Simulation summary

Q: What does revPBE give for Cd₄Mg₂SeTe₅ (Pmm2)?
A: The theoretical band gap Eg is 1.25 eV.

Q: What does LDA give for AlIn₃N₄ (P3m1)?
A: The theoretical band gap Eg is 0.23 eV.

Q: What does GLLB-SC give for HfGeSi₂O₈ (Pmmm) (uniaxial ε_[100] = +3.6%, ε⊥ = 0)?
A: The theoretical band gap Eg is 3.63 eV.

Task: estimate the HSE result for Sc₂AsPO₈ (I4̄m2) (ε_[100] = +3%, uniaxial).
Answer: theoretical band gap Eg 5.72 eV

Q: What does GGA-PBE give for a sheet of V₂Se₃Te (both in-plane lattice constants changed by +1.2%)?
A: The theoretical band gap Eg is 0.21 eV.

Q: What does PBE0@PBE give for CdZn3SSe3 (R3m) (+2% uniaxial strain along [1-100], other dimensions held)?
A: The theoretical band gap Eg is 2.70 eV.

Task: estimate the HSE06@PBE result for Sn₂GeSiO₈ (Cmm2) (-3.6% (010) biaxial strain).
Answer: theoretical band gap Eg 4.11 eV

Task: estimate the GGA-PBEsol result for Cd6S5Se (Cm) (+3% biaxial strain in the (001) plane).
Answer: theoretical band gap Eg 0.80 eV